When Ge interface diffusion at the Cu(111) ∥ TaN(0001) CSL interface (WC-type TaN, Ta termination) (matched at 4:3 surface cells, rotated by 30°, TaN strained by -0.6% and -0.6%) is calculated with PBEsol (remark: the same calculation in r2SCAN missed its lab check; an idealized interface), the migration barrier of the pair of substitutional Ge and a vacancy on Cu sites (along [-101]) is 0.62 eV and the migration barrier of the pair of substitutional Ge and a vacancy on Cu sites (along [1-21]) is 0.62 eV.